Computed values

Within VASP (PBEsol with hybrid band edges), a 4H-SiC sample with 10^20.5 aluminum impurity atoms per cubic centimeter, grown at an anion share of 1 and a temperature of 2200 °C is found to have a common logarithm of the number of holes per cubic centimeter of 18.20 and a dopant supersaturation of 0.116 eV.
Within PBE, a (0001)-oriented surface of rhombohedral Cs1 S4 Ti2 in R3̄m is found to have an E_vac − E_F of 0.9 eV.